{"compound": "substitutional S (Si site) at the (111) twin boundary of NiSi in the MnP structure", "system": "0.88 solute atoms per nm²", "method": "r2SCAN", "remark": "not checked against measurements", "segregation energy from the same sort of site in bulk NiSi (negative if bound) (most stable site) [eV]": -0.56}